DFT results

When Hf on In's site next to Mg on Zn's site in InGaZnO4 (P2/m) (Ga and Zn ordered in rows, charge +1, on the In site with 6 O at 2.17 to 2.23 Å, atom: Mg with 5 O at 1.96 to 2.14 Å, part of the defect) is calculated with DFT-r2SCAN, the QTAIM atomic charge of Mg in the ground state is 1.67 e. When a magnesium–nitrogen defect pair (MgHf–NO) in HfZrO4 (Pc, no. 7) (polar orthorhombic phase, Hf and Zr in alternate (001) planes, charge +3, on the O site with 2 Hf at 2.04 to 2.13 Å and 1 Zr at 2.17 Å, atom: Mg with 6 O at 1.90 to 2.24 Å and 1 N at 2.44 Å, part of the defect) is calculated with DFT-r2SCAN, the QTAIM atomic charge of Mg in the ground state is 1.67 e.